First-principles data

1. SrMoO₄ [P2₁/c]: DFT (r2SCAN) mean vibrational wavenumber of the Sr sublattice 120 cm^-1, mean vibrational wavenumber of the Mo sublattice 293 cm^-1, mean vibrational wavenumber of the O sublattice 423 cm^-1
2. PdRhF₆ [R-3]: DFT (r2SCAN) phonon band centre 296 cm^-1, first-moment Debye temperature 568 K, largest phonon DOS gap 24 cm^-1, zero-point energy (ZPE) 55.0 meV per atom, mass-specific isochoric heat capacity at 298 K 0.509 J/g·K
3. CaMgAg [Pnma]: DFT (r2SCAN) mean vibrational wavenumber of the Ca sublattice 142 cm^-1, mean vibrational wavenumber of the Mg sublattice 186 cm^-1, mean vibrational wavenumber of the Ag sublattice 80 cm^-1
4. Pb2O3 [Cmcm]: r2SCAN+rVV10 mean vibrational wavenumber of the Pb sublattice 103 cm^-1, mean vibrational wavenumber of the O sublattice 349 cm^-1
5. Sr2CuO2Br2 [I4/mmm]: r2SCAN+rVV10 mean vibrational wavenumber of the Sr sublattice 138 cm^-1, mean vibrational wavenumber of the Cu sublattice 203 cm^-1, mean vibrational wavenumber of the O sublattice 353 cm^-1, mean vibrational wavenumber of the Br sublattice 107 cm^-1
6. Co₃Ga₄ [R-3m]: DFT (r2SCAN) mean vibrational wavenumber of the Co sublattice 200 cm^-1, mean vibrational wavenumber of the Ga sublattice 172 cm^-1
7. Gd₂MoO₃(SeO₃)₃ [P-1]: DFT (r2SCAN) mean vibrational wavenumber of the Gd sublattice 131 cm^-1, mean vibrational wavenumber of the Mo sublattice 287 cm^-1, mean vibrational wavenumber of the Se sublattice 263 cm^-1, mean vibrational wavenumber of the O sublattice 435 cm^-1
8. K₂P₂O₅F₂ [C2/c]: DFT (r2SCAN) mean vibrational wavenumber of the K sublattice 126 cm^-1, mean vibrational wavenumber of the P sublattice 633 cm^-1, mean vibrational wavenumber of the O sublattice 499 cm^-1, mean vibrational wavenumber of the F sublattice 345 cm^-1
9. Ag₂MnSnTe₄ [I-42m]: r2SCAN+rVV10 mean vibrational wavenumber of the Ag sublattice 81 cm^-1, mean vibrational wavenumber of the Mn sublattice 149 cm^-1, mean vibrational wavenumber of the Sn sublattice 126 cm^-1, mean vibrational wavenumber of the Te sublattice 104 cm^-1
10. MgMn₂F₆ [R-3]: r2SCAN+U mean vibrational wavenumber of the Mg sublattice 347 cm^-1, mean vibrational wavenumber of the Mn sublattice 201 cm^-1, mean vibrational wavenumber of the F sublattice 278 cm^-1
11. SrAlGeF [P4/nmm]: DFT (r2SCAN) mean vibrational wavenumber of the Sr sublattice 123 cm^-1, mean vibrational wavenumber of the Al sublattice 259 cm^-1, mean vibrational wavenumber of the Ge sublattice 152 cm^-1, mean vibrational wavenumber of the F sublattice 250 cm^-1
12. RbAsF₆ [R-3]: DFT (r2SCAN) mean vibrational wavenumber of the Rb sublattice 74 cm^-1, mean vibrational wavenumber of the As sublattice 349 cm^-1, mean vibrational wavenumber of the F sublattice 344 cm^-1
13. Fr₃Fe₂Cl₉ [P6₃/mmc]: r2SCAN+U+rVV10 mean vibrational wavenumber of the Fr sublattice 45 cm^-1, mean vibrational wavenumber of the Fe sublattice 189 cm^-1, mean vibrational wavenumber of the Cl sublattice 162 cm^-1
14. BaPt4Ge12 [Im-3]: DFT (r2SCAN) mean vibrational wavenumber of the Ba sublattice 97 cm^-1, mean vibrational wavenumber of the Pt sublattice 113 cm^-1, mean vibrational wavenumber of the Ge sublattice 150 cm^-1
15. Ca₃Cu₂O₄Cl₂ [I4/mmm]: DFT (r2SCAN) mean vibrational wavenumber of the Ca sublattice 194 cm^-1, mean vibrational wavenumber of the Cu sublattice 229 cm^-1, mean vibrational wavenumber of the O sublattice 377 cm^-1, mean vibrational wavenumber of the Cl sublattice 155 cm^-1
16. Mn₂Ru(CN)₆ [P-31m]: DFT (r2SCAN) mean vibrational wavenumber of the Mn sublattice 161 cm^-1, mean vibrational wavenumber of the Ru sublattice 242 cm^-1, mean vibrational wavenumber of the C sublattice 732 cm^-1, mean vibrational wavenumber of the N sublattice 553 cm^-1
17. Sr₂VS₄ [Pnn2]: r2SCAN+rVV10 mean vibrational wavenumber of the Sr sublattice 104 cm^-1, mean vibrational wavenumber of the V sublattice 275 cm^-1, mean vibrational wavenumber of the S sublattice 219 cm^-1
18. BiGaSeO₆ [P-31c]: DFT (r2SCAN) mean vibrational wavenumber of the Bi sublattice 90 cm^-1, mean vibrational wavenumber of the Ga sublattice 239 cm^-1, mean vibrational wavenumber of the Se sublattice 323 cm^-1, mean vibrational wavenumber of the O sublattice 455 cm^-1
19. NaAg₃O₂ [Ibam]: DFT (r2SCAN) mean vibrational wavenumber of the Na sublattice 223 cm^-1, mean vibrational wavenumber of the Ag sublattice 105 cm^-1, mean vibrational wavenumber of the O sublattice 399 cm^-1
20. Y3(SeO3)4F [P63]: DFT (r2SCAN) mean vibrational wavenumber of the Y sublattice 182 cm^-1, mean vibrational wavenumber of the Se sublattice 263 cm^-1, mean vibrational wavenumber of the O sublattice 425 cm^-1, mean vibrational wavenumber of the F sublattice 294 cm^-1
21. kröhnkite-type Na₂Cd(SeO₄)₂·2H₂O: DFT (r2SCAN) mean vibrational wavenumber of the Na sublattice 150 cm^-1, mean vibrational wavenumber of the Cd sublattice 119 cm^-1, mean vibrational wavenumber of the H sublattice 1684 cm^-1, mean vibrational wavenumber of the Se sublattice 331 cm^-1, mean vibrational wavenumber of the O sublattice 431 cm^-1
22. Fe₂F₅·2H₂O [C2/c]: r2SCAN+U mean vibrational wavenumber of the Fe sublattice 244 cm^-1, mean vibrational wavenumber of the O sublattice 389 cm^-1, mean vibrational wavenumber of the H sublattice 1677 cm^-1, mean vibrational wavenumber of the F sublattice 278 cm^-1
23. post-perovskite CaSnO₃: DFT (r2SCAN) mean vibrational wavenumber of the Ca sublattice 223 cm^-1, mean vibrational wavenumber of the Sn sublattice 212 cm^-1, mean vibrational wavenumber of the O sublattice 430 cm^-1
24. B2 YIn [Pm-3m]: DFT (r2SCAN) mean vibrational wavenumber of the Y sublattice 120 cm^-1, mean vibrational wavenumber of the In sublattice 93 cm^-1